| Crystal | Symmetry | Functional | Result |
|---|---|---|---|
| NiKIO6 | No. 149 | r2SCAN meta-GGA | O c-axis RMS displacement at 298 K 0.100 Å; rms thermal displacement of O atoms normal to the c axis at 298 K 0.085 Å |
| InFeCu2Se4 | No. 121 | r2SCAN meta-GGA | Se c-axis RMS displacement at 298 K 0.104 Å; rms thermal displacement of Se atoms normal to the c axis at 298 K 0.107 Å |
| SrAg2GeS4 | I222 | r2SCAN meta-GGA | Ag rms displacement from equilibrium along a, ⟨u_a²⟩^(1/2), at 298 K 0.125 Å; b-axis RMS displacement of Ag at 298 K 0.155 Å; Ag c-axis RMS displacement at 298 K 0.191 Å; Sr rms displacement from equilibrium along a, ⟨u_a²⟩^(1/2), at 298 K 0.146 Å; b-axis RMS displacement of Sr at 298 K 0.136 Å; Sr c-axis RMS displacement at 298 K 0.109 Å |
| InFeCu2S4 | No. 121 | r2SCAN meta-GGA | Cu c-axis RMS displacement at 298 K 0.128 Å; rms thermal displacement of Cu atoms normal to the c axis at 298 K 0.121 Å; Fe c-axis RMS displacement at 298 K 0.098 Å; rms thermal displacement of Fe atoms normal to the c axis at 298 K 0.097 Å; In c-axis RMS displacement at 298 K 0.107 Å; rms thermal displacement of In atoms normal to the c axis at 298 K 0.104 Å |
| CuAu-ordered InCuSe2 | - | r2SCAN+rVV10 | Cu c-axis RMS displacement at 298 K 0.155 Å; rms thermal displacement of Cu atoms normal to the c axis at 298 K 0.138 Å; In c-axis RMS displacement at 298 K 0.118 Å; rms thermal displacement of In atoms normal to the c axis at 298 K 0.113 Å; Se c-axis RMS displacement at 298 K 0.111 Å; rms thermal displacement of Se atoms normal to the c axis at 298 K 0.111 Å |
| Al2CdSeS3 | No. 1 | r2SCAN meta-GGA | Se rms displacement from equilibrium along a, ⟨u_a²⟩^(1/2), at 298 K 0.104 Å; b-axis RMS displacement of Se at 298 K 0.103 Å; Se c-axis RMS displacement at 298 K 0.114 Å; S rms displacement from equilibrium along a, ⟨u_a²⟩^(1/2), at 298 K 0.105 Å; b-axis RMS displacement of S at 298 K 0.105 Å; S c-axis RMS displacement at 298 K 0.101 Å |
| HfBiCa2O6 | No. 146 | r2SCAN meta-GGA | Ca c-axis RMS displacement at 298 K 0.087 Å; rms thermal displacement of Ca atoms normal to the c axis at 298 K 0.078 Å; Bi c-axis RMS displacement at 298 K 0.067 Å; rms thermal displacement of Bi atoms normal to the c axis at 298 K 0.064 Å; Hf c-axis RMS displacement at 298 K 0.064 Å; rms thermal displacement of Hf atoms normal to the c axis at 298 K 0.061 Å |
| Ag2MgGeO4 | I-4 | r2SCAN meta-GGA | O c-axis RMS displacement at 298 K 0.131 Å; rms thermal displacement of O atoms normal to the c axis at 298 K 0.118 Å |
| MnP2S6 | No. 5 | r2SCAN+rVV10 | Mn rms displacement from equilibrium along a, ⟨u_a²⟩^(1/2), at 298 K 0.083 Å; b-axis RMS displacement of Mn at 298 K 0.084 Å; Mn c-axis RMS displacement at 298 K 0.106 Å; P rms displacement from equilibrium along a, ⟨u_a²⟩^(1/2), at 298 K 0.085 Å; b-axis RMS displacement of P at 298 K 0.087 Å; P c-axis RMS displacement at 298 K 0.104 Å |
| Sn2Be2As3P | No. 5 | r2SCAN meta-GGA | As rms displacement from equilibrium along a, ⟨u_a²⟩^(1/2), at 298 K 0.083 Å; b-axis RMS displacement of As at 298 K 0.082 Å; As c-axis RMS displacement at 298 K 0.082 Å; P rms displacement from equilibrium along a, ⟨u_a²⟩^(1/2), at 298 K 0.080 Å; b-axis RMS displacement of P at 298 K 0.082 Å; P c-axis RMS displacement at 298 K 0.083 Å |
| Sr2GeO4 | No. 40 | r2SCAN meta-GGA | Sr rms displacement from equilibrium along a, ⟨u_a²⟩^(1/2), at 298 K 0.118 Å; b-axis RMS displacement of Sr at 298 K 0.115 Å; Sr c-axis RMS displacement at 298 K 0.092 Å; Ge rms displacement from equilibrium along a, ⟨u_a²⟩^(1/2), at 298 K 0.083 Å; b-axis RMS displacement of Ge at 298 K 0.084 Å; Ge c-axis RMS displacement at 298 K 0.072 Å |
| In3PO4 | No. 173 | r2SCAN meta-GGA | In c-axis RMS displacement at 298 K 0.146 Å; rms thermal displacement of In atoms normal to the c axis at 298 K 0.143 Å; P c-axis RMS displacement at 298 K 0.091 Å; rms thermal displacement of P atoms normal to the c axis at 298 K 0.110 Å; O c-axis RMS displacement at 298 K 0.125 Å; rms thermal displacement of O atoms normal to the c axis at 298 K 0.139 Å |
| Ga2ZnTe3S | No. 1 | r2SCAN+rVV10 | Te rms displacement from equilibrium along a, ⟨u_a²⟩^(1/2), at 298 K 0.104 Å; b-axis RMS displacement of Te at 298 K 0.105 Å; Te c-axis RMS displacement at 298 K 0.105 Å; S rms displacement from equilibrium along a, ⟨u_a²⟩^(1/2), at 298 K 0.110 Å; b-axis RMS displacement of S at 298 K 0.108 Å; S c-axis RMS displacement at 298 K 0.101 Å |
| SnMgBi2O6 | No. 146 | r2SCAN meta-GGA | Bi c-axis RMS displacement at 298 K 0.074 Å; rms thermal displacement of Bi atoms normal to the c axis at 298 K 0.086 Å; Mg c-axis RMS displacement at 298 K 0.080 Å; rms thermal displacement of Mg atoms normal to the c axis at 298 K 0.079 Å; Sn c-axis RMS displacement at 298 K 0.067 Å; rms thermal displacement of Sn atoms normal to the c axis at 298 K 0.066 Å |
| HfP2S6 | No. 146 | r2SCAN+rVV10 | Hf c-axis RMS displacement at 298 K 0.116 Å; rms thermal displacement of Hf atoms normal to the c axis at 298 K 0.090 Å; P c-axis RMS displacement at 298 K 0.103 Å; rms thermal displacement of P atoms normal to the c axis at 298 K 0.093 Å; S c-axis RMS displacement at 298 K 0.123 Å; rms thermal displacement of S atoms normal to the c axis at 298 K 0.110 Å |
| InMgAgSe3 | No. 8 | r2SCAN+rVV10 | Ag rms displacement from equilibrium along a, ⟨u_a²⟩^(1/2), at 298 K 0.196 Å; b-axis RMS displacement of Ag at 298 K 0.215 Å; Ag c-axis RMS displacement at 298 K 0.198 Å; Mg rms displacement from equilibrium along a, ⟨u_a²⟩^(1/2), at 298 K 0.139 Å; b-axis RMS displacement of Mg at 298 K 0.139 Å; Mg c-axis RMS displacement at 298 K 0.139 Å |